First-principles data

1. InGaZnO4 in the amorphous state, Ga atom (bonded to 4 O; 3.97 Å from the defect) at an O vacancy (charge +2; the missing O was bonded to 1 In, 1 Ga and 2 Zn; nearest metals Zn at 2.2 Å, Zn at 2.4 Å, In at 2.4 Å, Ga at 3.0 Å and In at 3.6 Å): HSE06 on r2SCAN geometries (remark: such values missed their lab check; a learned potential made the glass; includes a lasting rearrangement of the glass; the sign means little, as η is near 1) quadrupole coupling C_Q of ⁷¹Ga -26.4 MHz